Calculated properties

## heavily germanium-doped AlAs (F-43m, 1.4×10²¹ dopant atoms/cm³ on 6.25% of the aluminum sites), periodic dopants in charge state q = 0, undoped lattice parameters from r2SCAN, w/o SOC
LAK on r2SCAN geometries results
remark: not checked against measurements
theoretical band centre of the majority-spin Ge s impurity band in the band gap above the VBM: 1.85 eV
theoretical lower edge of the majority-spin Ge s in-gap level relative to the valence band maximum: 1.58 eV
theoretical upper edge of the majority-spin Ge s in-gap level relative to the VBM: 1.95 eV
occupation of the majority-spin Ge s level in the band gap: 98 %
percentage of the majority-spin Ge s in-gap level residing on the Ge atom: 30 %